DFT results

Compound; Case; Theory; Remark; Electron barrier height for polarization directed away from the interface [eV]; φ_Bn at the interface where P points from the film into the electrode [eV]; Hole Schottky barrier height with polarization pointing away from the interface [eV]; Schottky barrier for holes Φ_Bp (P toward the contact) [eV]
TiN/o-ZrO2/TiN stack in short circuit ((001)-oriented Pca2_1 film, Ti-terminated (111) electrodes); 8 cation planes thick, rock-salt TiN strained to fit the film, abrupt single-domain model, polarization counted from cubic fluorite, with 1/2 F added for each outermost cation at its top interface, polarized toward the top interface; PBEsol on r2SCAN+rVV10 geometries; the same calculation in HSE06 missed its lab check; 0.72; 0.71; 3.15; 3.16